DFT results

With DFT (r2SCAN), we obtain for Y4RuPt3 (P4/mmm) a reflectance (450 nm) of 39 %, a reflectance (550 nm) of 52 %, a reflectance (633 nm) of 60 % and a reflectance (650 nm) of 61 %.